Computed values

We ran RPBE ΔSCF on r2SCAN+rVV10 geometries on an Al atom (in CH3Al; bonded to C, and to 3 Ru of the surface) of reacted AlHMe2 (split into CH4Al (on Ru) and CH3 (on Ru)) on bare Ru(0001) (coverage 0.99 per nm²) (remark: its lab check passed, but had no case like this; its calibration, in a metal, may not carry over; other products may be lower) and found that its BE(Al 2p3/2) relative to the Fermi edge with single-line experimental calibration is 72.27 eV.
When an N vacancy near the interface of Si3N4 on Si(001) (2.1 Å into the amorphous Si3N4 from interface 1, at a site bonded to 3 Si) is calculated with HSE (remark: one site in one model), the net spin moment, q = -1 is 0.00 μB and the shortest distance between Si atoms on opposite sides of the vacancy, charge state -1 is 2.65 Å.